Simulation summary

We ran LDA on Ni2In3 [#164] (P = 6 GPa) and found that its density of states within about 0.2 eV of the Fermi level is 0.305 states/eV per atom.